Computed values

## Na2AlBC2 (P-6m2, No. 187), at 2 GPa
DFT-PBEsol results
unit cell dimension a: 3.144 Å
lattice parameter c: 8.527 Å
mass density: 2.453 g cm⁻³
average nearest-neighbor distance ⟨dNN⟩: 2.111 Å

## SnZnO2 (P4mm, No. 99), at 2 GPa
PBE+D3(BJ) results
unit cell dimension a: 3.884 Å
lattice parameter c: 15.90 Å
mass density: 5.986 g cm⁻³
average nearest-neighbor distance ⟨dNN⟩: 2.098 Å
shortest Zn nearest-neighbour distance: 1.991 Å
first-shell Zn bond distance (max.): 2.025 Å

## RuCuAl4 (P4/mmm, No. 123), +0.75% biaxial strain in the (110) plane
DFT-PBEsol results
unit cell dimension a: 4.271 Å
lattice parameter c: 5.431 Å
mass density: 4.568 g cm⁻³
average nearest-neighbor distance ⟨dNN⟩: 2.522 Å
shortest Ru nearest-neighbour distance: 2.518 Å
first-shell Ru bond distance (max.): 2.716 Å

## FePt2Ni3 (P4/mmm, No. 123), -2% biaxial strain in the (001) plane
DFT-PBEsol results
unit cell dimension a: 2.582 Å
lattice parameter c: 10.86 Å
mass density: 14.27 g cm⁻³
average nearest-neighbor distance ⟨dNN⟩: 2.528 Å
shortest Pt nearest-neighbour distance: 2.582 Å
first-shell Pt bond distance (max.): 2.635 Å

## WMo7N8 (P2/m, No. 10)
DFT-PBE results
unit cell dimension a: 4.956 Å
unit-cell parameter b: 2.857 Å
lattice parameter c: 11.41 Å
mass density: 9.944 g cm⁻³
average nearest-neighbor distance ⟨dNN⟩: 2.174 Å
conventional unit cell angle β: 90.01 deg

## CsCuTiN2 (P-4m2, No. 115)
DFT-PBEsol results
unit cell dimension a: 3.589 Å
lattice parameter c: 6.723 Å
mass density: 5.223 g cm⁻³
average nearest-neighbor distance ⟨dNN⟩: 2.218 Å

## Ta4Nb2Ni7 (R-3m, No. 166)
DFT-PBE results
unit cell dimension a: 4.868 Å
lattice parameter c: 26.50 Å

## wurtzite AlP (P63mc), +1% biaxial strain in the (0001) plane
DFT-PBEsol results
unit cell dimension a: 3.898 Å
lattice parameter c: 6.304 Å
mass density: 2.321 g cm⁻³
average nearest-neighbor distance ⟨dNN⟩: 2.378 Å
shortest P nearest-neighbour distance: 2.378 Å
first-shell P bond distance (max.): 2.380 Å
experimental value: unstrained AlP (cubic, F-43m): density 2.4 g/cm³ (300 K)

## LaBiLu2O6 (P3m1, No. 156), at 2.5 GPa
DFT-PBE results
unit cell dimension a: 3.714 Å
lattice parameter c: 11.90 Å
mass density: 9.270 g cm⁻³
average nearest-neighbor distance ⟨dNN⟩: 2.288 Å
average nearest-neighbor distance at the 4-coordinate Lu site: 2.189 Å

## HfSnS4, atomically thin sheet, +3% uniaxial strain along a shortest lattice vector
DFT-PBEsol results
unit cell dimension a: 3.721 Å
unit-cell parameter b: 6.294 Å
average nearest-neighbor distance ⟨dNN⟩: 2.561 Å
distance between the outermost atomic planes: 2.896 Å
shortest S nearest-neighbour distance: 2.554 Å
first-shell S bond distance (max.): 2.594 Å

## Au2BrI (Amm2, No. 38)
PBE+D3(BJ) results
unit cell dimension a: 3.804 Å
unit-cell parameter b: 6.985 Å
lattice parameter c: 8.421 Å
mass density: 8.917 g cm⁻³
average nearest-neighbor distance ⟨dNN⟩: 2.619 Å
shortest I nearest-neighbour distance: 2.678 Å

## La4B2N5 (C2/m, No. 12), +1.6% uniaxial strain along [100]
DFT-PBEsol results
unit cell dimension a: 12.74 Å
unit-cell parameter b: 3.623 Å
lattice parameter c: 9.142 Å
mass density: 6.656 g cm⁻³
average nearest-neighbor distance ⟨dNN⟩: 1.952 Å
shortest La nearest-neighbour distance: 2.444 Å

## Co2GeSi (P21, No. 4), -0.75% uniaxial strain along [100]
DFT (r2SCAN) results
unit cell dimension a: 4.443 Å
unit-cell parameter b: 4.488 Å
lattice parameter c: 4.501 Å
mass density: 8.089 g cm⁻³
average nearest-neighbor distance ⟨dNN⟩: 2.317 Å
shortest Ge nearest-neighbour distance: 2.333 Å

## W2C (P-31m)
DFT (r2SCAN) results
unit cell dimension a: 5.235 Å
lattice parameter c: 4.748 Å
mass density: 16.78 g cm⁻³
average nearest-neighbor distance ⟨dNN⟩: 2.103 Å
shortest C nearest-neighbour distance: 2.099 Å
first-shell C bond distance (max.): 2.119 Å
experimental value: a = 5.184, c = 4.721 Å (ε-Fe2N type, powder, quenched from 2370-2670 K, neutron diffraction); W2C (close-packed hexagonal, P63/mmc): density 17.2 g/cm³

## RbPtVF6 (Imma, No. 74)
PBE+U results
unit cell dimension a: 7.312 Å
unit-cell parameter b: 7.839 Å
lattice parameter c: 10.72 Å

## TiTaSi2 (Immm, No. 71), +3% biaxial strain in the (010) plane
DFT-PBE results
unit cell dimension a: 3.678 Å
unit-cell parameter b: 4.407 Å
lattice parameter c: 7.746 Å
mass density: 7.538 g cm⁻³
average nearest-neighbor distance ⟨dNN⟩: 2.661 Å
shortest Si nearest-neighbour distance: 2.651 Å